First-principles data

H-Si(111) surface with each top Si atom singly terminated, etch step (*Si)3SiH + CF3(g) → (*Si)3Si• + CHF3(g) (CF3• taking H), computational cell spanning 1.15 nm² in the surface plane
functional: r2SCAN+rVV10
zero-point correction to the adsorption energy before reaction: 0.01 eV
zero-point correction to the reaction energy (from the separated reactants to the separated products): 0.14 eV